Na6Cu3ZrTi2O12 (C2/m) by r2SCAN => E_form -2.17 eV/atom
Ba3Ta2O5N2 (#36) by r2SCANh => net magnetization 0.00 Bohr magnetons per atom